* clean copper (100) surface, ordered monolayer of the amine C6H7N (R-NH2 → RNH2*, R = phenyl), 3.94 molecules per nm², 2 per cell: r2SCAN+rVV10 on rev-vdW-DF2 geometries (remark: not checked against measurements) bare-substrate work function 4.66 eV
* Br-adsorbed ZrN(100) (θ = 7.2 Br/nm², initially adsorbate-free surface), reaction HBr(g) → Br(surface) + 1/2 H2(g), 0.84 nm² cell: r2SCAN+rVV10 (remark: not checked against measurements) mean reaction energy between zero coverage and this coverage -2.20 eV
* Ge(110), with one H on each top Ge atom, after adsorbing 17.7 O per nm², reaction H2O(g) → O(surface) + H2(g), 1.36 nm² cell: RPBE//r2SCAN+rVV10 (remark: r2SCAN+rVV10 missed its lab check on metals; a rebuilt layer, which a real surface needn't reach) mean reaction energy between zero coverage and this coverage 0.15 eV
* regular Al-O bond near the interface of an amorphous Al2O3 film on SnO(001), 0.4 Å into the amorphous Al2O3 from interface 1, total charge 0, reaction: Al-O + H2 → Al-H + H-O: r2SCAN+rVV10 (remark: one path at one site in one model; an end point may not be fully relaxed; may include a change elsewhere in the stack; not checked against measurements) ΔEIS vs. neutral site + H2(g) 0.90 eV, saddle-point energy relative to the neutral site and H2 at infinite separation 1.21 eV
* amorphous SiO2 with one OH group per six Si atoms (Si36O75H6 model), reaction Si-OH + H2S → Si-SH + H2O of one molecule with one Si-OH bond, mean over 3 typical bonds: PBE0-D3(BJ) on r2SCAN+rVV10 geometries (remark: barely checked against measurements; the glass is a bond-switching model; probably about 0.2 eV too low, to judge by coupled cluster on molecules; at some sites a higher saddle may lie on the way) reaction barrier measured from the free molecule and the empty glass 1.50 eV, activation energy relative to the molecule's lowest-energy state next to the bond 1.92 eV
* bare Ru(0001) surface, C atom (bonded to 2 H, N and C) of intact adsorbed HNEtMe, coverage 0.99 per nm²: r2SCAN ΔSCF on r2SCAN+rVV10 geometries (remark: not checked against measurements) core-level C 1s binding-energy shift (relative to C bonded to 2 H, N and C in gaseous HNEtMe, after adding the adsorbate-free surface's work function) -0.51 eV, initial-state part of the C 1s shift (relative to C bonded to 2 H, N and C in gaseous HNEtMe, after adding the adsorbate-free surface's work function) 1.93 eV, final-state (screening) part of the C 1s shift (relative to C bonded to 2 H, N and C in gaseous HNEtMe, after adding the adsorbate-free surface's work function) -2.44 eV
* amorphous indium gallium zinc oxide with an atomic ratio of In:Ga:Zn = 1:3:6, O atom (of those within 4 Å) whose 1s level changes most at an O vacancy (charge 0): LAK ΔSCF on r2SCAN geometries (remark: not checked against measurements; a learned potential made the glass; some sites may ionize in a larger cell; some sites include a lasting rearrangement of the glass) ΔBE(O 1s) vs. the defect-free film's O mean, avg. of the 9 sites bonded to 1 Ga + 3 Zn 0.05 eV, average O 1s chemical shift for oxygen bonded to 1 In, 1 Ga and 2 Zn (5 sites, relative to the mean oxygen binding energy in the defect-free film) 0.11 eV, ΔBE(O 1s) vs. the defect-free film's O mean, avg. of the 3 sites bonded to 1 In + 3 Zn -0.29 eV
* one Cl atom on free-standing monolayer 1H-MoS2 lacking two S atoms, one from each face and as near each other as possible, at the transition state for passing through: r2SCAN+rVV10 (remark: bonds of the sheet break open) perpendicular distance to the sheet mid-plane 0.00 angstrom, Bader effective charge of Cl -0.68 e, μ_Cl (PAW sphere) 0.01 Bohr magnetons, nearest-neighbour Cl(guest)–Mo(sheet) separation 2.22 angstrom, displacement of the most displaced sheet atom 0.64 angstrom, substrate deformation energy 3.77 eV